* WMo3S8 (space group Pmm2): PBE0@PBE computed Eg 1.9 eV
* ZnCl2 (space group R-3m): rev-vdW-DF2 volumetric mass density 3.565 g/cc, mean nearest-neighbour distance 2.472 Å, a-axis lattice constant 3.560 Å, cell length c 17.35 Å, average distance from the Zn site to its 6 nearest neighbors 2.472 Å; vs lab value: ZnCl2 (phase not stated): density = 2.9 g/cm³ (298 K)
* MnS (space group R-3m), +3% biaxial strain in the (10-10) plane: CHGNet 0.3.0 (machine-learned potential) strain energy 9.109 meV atom⁻¹, avg. in-plane stress (+ = tension) 2.690 GPa
* Tl2Na2OBr2 (space group I4/mmm): HSE06@PBE computed Eg 1.5 eV
* ordered GaP0.5Sb0.25As0.25 (space group Cm), +2.4% biaxial strain in the (001) plane, other dimensions held: PW91 computed Eg 0.0 eV
* Ga3P2Sb (space group P3m1): SevenNet-0 (machine-learned potential) atomic volume 23 Å^3/atom
* ordered Sn0.25Ge0.75 (space group R3m), +2% uniaxial strain along [0001]: PBEsol a-axis lattice constant 4.159 Å, cell length c 20.90 Å, volumetric mass density 5.356 g/cc, mean nearest-neighbour distance 2.526 Å, shortest center-to-vertex distance in the Sn coordination polyhedron 2.603 Å, longest Sn bond length in the first coordination shell 2.678 Å
* Al2O3 (space group R3m), -1.5% uniaxial strain along [11-20]: HSE06@PBE computed Eg 5.8 eV; vs lab value: unstrained Al2O3 (α (sapphire), R-3c): band gap = 8.8 eV
* Mg4GeHfO8 (space group P3m1): MACE-MPA-0 (machine-learned potential) ΔEf -2.7 eV atom⁻¹
* Ti2Ni2InP (space group R3m), on the lattice of Ti2Ni2AlP: HSEsol computed minimum vertical band gap 0.418 eV
* ordered Cd0.5Zn0.5S0.75Se0.25 (space group P3m1): RPBE second-order elastic constant C33 97.41 GPa, second-order elastic constant C44 13.43 GPa, Poisson's ratio (Voigt–Reuss–Hill average) 0.338, polycrystalline longitudinal sound velocity 4.099 km s⁻¹, transverse elastic wave velocity in the polycrystal 2.026 km s⁻¹, Debye temperature derived from elastic moduli 231.1 K
* ordered CdS0.5Se0.5 (space group P3m1), P3m1 order with 17% unlike pairs: MACE-MPA-0 (machine-learned potential) atomic volume 28 Å^3/atom